Computed values

## TlAgSe (Pnma)
HSE06 + SOC results
intrinsic Seebeck coefficient along the a axis at 600 K: -300 μV/K
intrinsic Seebeck coefficient along the a axis at 900 K: -161 μV/K
intrinsic S_bb(600 K): -298 μV/K
intrinsic S_bb(900 K): -236 μV/K
intrinsic Seebeck coefficient along the c axis at 600 K: -386 μV/K
intrinsic Seebeck coefficient along the c axis at 900 K: -289 μV/K

## W6PCl17 (C2)
r2SCAN+U+rVV10 and PBEsol+U results
C44: 7.0 GPa
C55: 11.8 GPa
C66: 10.4 GPa
C15: 3.2 GPa
C25: -1.5 GPa
C35: -4.3 GPa